DFT results

Calculations on the band of the bend of OH bonded to Hf and Si (the lower in wavenumber of 2 such; one mode per cell) at the reacting site after the step O-H* + HfCl4 → O-HfCl3* + HCl on alpha-quartz SiO2(10-10) carrying 7.6 vicinal silanols per square nanometre (1.3 nm² per periodic cell) with r2SCAN+rVV10 (remark: such values missed their lab check in r2SCAN+rVV10; the product may have lower forms) yield a harmonic frequency of 1004 cm^-1.